First-principles data

| compound | space group | theory | calculated bandgap [eV] |
|---|---|---|---|
| Sc2OSe2 | C2/m | DD-RSH-CAM with spin-orbit coupling | 2.3 |
| Zn3Se2S | Cc | hybrid DFT (HSE06) | 2.7 |
| Ca2YNbO6 | P21/c | hybrid DFT (HSE06) | 5.0 |
| Ge5Te4Se | I4/mmm | hybrid DFT (HSE06) | 0.3 |
| SrPd2Si2 | I4/mmm | DFT (r2SCAN) | 0.0 |
| KBiF4 | P4/mmm | G0W0 with spin-orbit coupling | 6.0 |
| InO | I4/mmm | hybrid DFT (HSE06) | 1.6 |
| Mg2Si2AsP3 | C2 | hybrid DFT (HSE06) | 1.9 |
| Lu(SeO3)F | P-1 | r2SCAN+rVV10 | 4.7 |
| pyrochlore La2Zr2O7 | - | hybrid DFT (HSE06) | 5.6 |
| ZnC4O4·2H2O | C2/c | DD-RSH-CAM with spin-orbit coupling | 7.6 |
| ZnAlAsS | Pmn2_1 | hybrid DFT (HSE06) | 2.5 |